Calculated properties

At the HSE12s level, orthorhombic SrAuIn in Pnma shows a density of states within about 0.4 eV of the Fermi level of 0.413 states/eV per atom. According to HSE, α-AlF$_{3}$ has a theoretical widest gap near the Fermi level of 10.25 eV and a theoretical gap between filled and empty levels of 10.25 eV. As measured, AlF3 (R-3c) has a band gap of 11.0 eV (approximate value). At the PET-OMat-S (machine-learned potential) level, a neutral Au vacancy (V$_{Au}$) in rhombohedral Pt$_{3}$Au in R$\bar{3}$m (Pt-rich case, periodic cell with 36 atoms) shows a defect formation energy of 0.69 eV. According to GGA-PBEsol, HfIr2Ga in Fmmm has a bulk modulus of 239 GPa.